| Formula | Symmetry | Case | Functional | Shear elastic modulus [GPa] | Elastic modulus (E) [GPa] |
|---|---|---|---|---|---|
| scandium iridium boride Sc3IrB7 | No. 63 | - | r2SCAN | 185 | 428 |
| magnesium manganese telluride Mg3MnTe4 | No. 115 | - | r2SCAN+rVV10 | 13 | 35 |
| tungsten silicide W2Si | No. 70 | - | r2SCAN | 162 | 413 |
| OsPt4 intermetallic | No. 166 | - | r2SCAN | 90 | 246 |
| CdIn4As4Se | No. 160 | - | r2SCAN+rVV10 | 25 | 67 |
| copper magnesium aluminum selenide CuMg2AlSe4 | No. 82 | - | r2SCAN+rVV10 | 22 | 59 |
| Gd2GeO5 | No. 14 | - | r2SCAN | 48 | 126 |
| nickel tantalate | No. 136 | - | r2SCAN | 95 | 247 |
| potassium holmium copper selenide KHo2CuSe4 | No. 63 | - | r2SCAN | 29 | 74 |
| sodium gadolinium palladium fluoride NaGdPd2F8 | No. 97 | - | r2SCAN | 32 | 83 |
| strontium scandium telluride SrSc2Te4 | No. 62 | - | r2SCAN | 25 | 64 |
| K4BeP2 | R-3m | - | r2SCAN | 9 | 23 |
| zirconium platinum silicide Zr2PtSi2 | No. 12 | - | r2SCAN | 77 | 201 |
| strontium iron tungsten oxide Sr3FeWO7 | No. 107 | - | r2SCAN+U | 69 | 176 |
| rock-salt calcium telluride | - | no spin | r2SCAN | 26.3 | 64.6 |
| La3AlSi2 | Pnma | - | r2SCAN+rVV10 | 35 | 87 |